First-principles data

When lithium zinc tin sulfide (Li2ZnSnS4) (No. 121) is calculated with MACE-MPA-0 (machine-learned potential), the ΘD (elastic) is 302.9 K. We ran PBE on the Ti-Nb-Cu-Al compound TiNbCu4Al2 (No. 25) and found that its calculated energy gap is 0.0 eV. We ran PBE on rubidium yttrium sulfide (RbYS2) (No. 166) (remark: without LO-TO splitting) and found that its highest Γ-point phonon frequency is 263 1/cm. We ran PBE on Nb2SiC (No. 123) (-1% biaxial strain parallel to (001)) and found that its density of states N(E) averaged over approximately EF ± 0.2 eV is 0.517 states/eV per atom, its ⟨vF⟩ is 5.756 10⁵ m/s, its strain energy is 4.516 meV per atom and its ⟨σ∥⟩ (tension positive) is -5.194 GPa.